{"compound": "trigonal O2SY2", "system": "temperature: 300", "method": "Boltzmann equation in PET-MAD, on a structure that the potential relaxed and DFT didn't", "ratio of coherences' conductivity κ_C to total lattice thermal conductivity at 300 K (Boltzmann equation, machine-learned force field) [%]": 1, "relative weight of the four-phonon channel in the scattering of phonons that carry heat, from MLIP-based Boltzmann transport at 300 K [%]": 4, "κ-weighted median phonon MFP (MLIP, BTE, 300 K) [nm]": 42.2}
{"compound": "La4O5S", "space_group": "P-3m1, No. 164", "system": "temperature: 300", "method": "Boltzmann equation in PET-MAD, on a structure that the potential relaxed and DFT didn't", "ratio of coherences' conductivity κ_C to total lattice thermal conductivity at 300 K (Boltzmann equation, machine-learned force field) [%]": 10, "relative weight of the four-phonon channel in the scattering of phonons that carry heat, from MLIP-based Boltzmann transport at 300 K [%]": 15, "κ-weighted median phonon MFP (MLIP, BTE, 300 K) [nm]": 7.3}